First-principles data

[DFT-r2SCAN] AlO4Ta (P2/c): density = 7.50 g/cm³, energy above competing phases = 9 meV/atom, cohesive energy = 7.02 eV/atom; vs measured: AlO4Ta (alumotantite, Pbcn): density = 7.47 g/cm³
[DFT-r2SCAN] Ti5CuAl3 (P63/mcm): density = 4.43 g/cm³, energy above competing phases = 82 meV/atom, cohesive energy = 4.51 eV/atom, states at Fermi level = 0.70 per eV per atom
[DFT-r2SCAN] W7TcSi2 (P4/mmm): density = 15.96 g/cm³, energy above competing phases = 43 meV/atom, cohesive energy = 7.26 eV/atom, states at Fermi level = 0.34 per eV per atom
[DFT-r2SCAN] As2PaRb (R-3m): density = 6.13 g/cm³, energy above competing phases = -103 meV/atom, cohesive energy = 4.22 eV/atom
[DFT-r2SCAN] Ag2Hg2SiTeSe2S2 (C2): density = 6.37 g/cm³, cohesive energy = 2.77 eV/atom
[DFT-r2SCAN] Ba2F2HgLiPS (P222_1): density = 5.58 g/cm³, energy above competing phases = 90 meV/atom, cohesive energy = 4.07 eV/atom
[r2SCAN+U] Mg5Ni3Ta4O18 (P3): density = 6.77 g/cm³, energy above competing phases = 13 meV/atom
[r2SCAN+rVV10] InSe2Ta (P-6m2): density = 8.05 g/cm³, energy above competing phases = -17 meV/atom, cohesive energy = 4.81 eV/atom, states at Fermi level = 0.36 per eV per atom